Computed values

trigonal BeSe (P-3m1); r²SCAN+D3(BJ); electron band mass: 0.48 m₀
rhombohedral InLu3S6 (R-3); r²SCAN; electron band mass: 0.74 m₀
rhombohedral NiPt3O8 (R-3m), freestanding sheet, 2 layers; HSE; electron band mass: 3.66 m₀
SnGeSTe (Pm), sheet, 2 layers; HISS; electron band mass: 0.19 m₀
monoclinic N2SI2 (P2_1/c), freestanding sheet, 1 layer; rev-vdW-DF2; electron band mass: 1.10 m₀
monoclinic In2Hg4AuLiS8 (Pm); AK13; electron band mass: 0.35 m₀
HfMo2O8 (P-3m1), sheet, 2 layers; HSE; electron band mass: 0.65 m₀
rhombohedral GaInSTe (R3m), freestanding sheet, 3 layers; r²SCAN+D3(BJ); electron band mass: 0.20 m₀
monoclinic PtSn2S6 (C2/m); optB88-vdW; electron band mass: 0.45 m₀
monoclinic ordered AgSe0.5S1.5 (Cc); TPSS; electron band mass: 0.43 m₀
hexagonal MoLiCsO4 (P6_3); r²SCAN (remark: doubtful); electron band mass: 5.62 m₀
monoclinic Cd2Cs2OSe2 (C2/m); r²SCAN; electron band mass: 0.25 m₀
hexagonal SnAt2 (P6_3mc), freestanding sheet, 3 layers; r²SCAN; electron band mass: 0.18 m₀
tetragonal Al4InN4Sb (I-4); r²SCAN; electron band mass: 0.21 m₀
tetragonal PtNiTl4Br8 (I4/mmm); r²SCAN; electron band mass: 0.98 m₀
SnHg3S4 (I-42m); r²SCAN+SOC; electron band mass: 0.31 m₀
rhombohedral SnLa2SrO6 (R3); r²SCAN; electron band mass: 0.50 m₀
cubic K2RbP (Fm-3m); r²SCAN; electron band mass: 0.19 m₀
orthorhombic MoWS2Se2 (Pmc2_1), freestanding sheet, 1 layer; DFT-LDA; electron band mass: 0.41 m₀
Sr8Te3SeH8 (C2/m); HSE (remark: doubtful); electron band mass: 0.39 m₀
monoclinic CdNa2SiSeS3 (Cm); r²SCAN; electron band mass: 0.31 m₀
trigonal ZrHf2S3Se3 (P31m); r²SCAN; electron band mass: 0.59 m₀
triclinic Bi3Sb3S4Te5 (P1); rVV10; electron band mass: 0.15 m₀
GaAlS3 (Cmc21); rVV10; electron band mass: 0.47 m₀
orthorhombic GdSI (Pmmn); r²SCAN+D3(BJ) (remark: doubtful); electron band mass: 6.04 m₀
BaSiSe3 (C2/m); GGA-PBEsol (remark: doubtful); electron band mass: 0.71 m₀
monoclinic Nb2Na2Se3Te (Cm); r²SCAN (remark: doubtful); electron band mass: 0.54 m₀
orthorhombic Sn2CaS5 (Pmmn), freestanding sheet, 1 layer; r²SCAN+D3(BJ); electron band mass: 0.32 m₀
Y2CBr2 (R-3m), sheet, 1 layer; HSE06+D3; electron band mass: 0.37 m₀
orthorhombic MgBaS2 (Pmmn); mBEEF; electron band mass: 0.52 m₀
rhombohedral ZrBrCl (R3m), freestanding sheet, 1 layer; HSE06+D3(BJ); electron band mass: 0.84 m₀
monoclinic In2Sb2SeS (Pm); rev-vdW-DF2; electron band mass: 0.90 m₀